{"compound": "Y10Ga3As3", "space_group": "P-62m", "system": "Hf-for-Y substitution (Hf_Y) (8-fold site), doped with 10% hafnium", "method": "r²SCAN", "near-Fermi-level density of states (DOS, window half-width ≈ 0.4 eV) [states/eV per atom]": 0.646}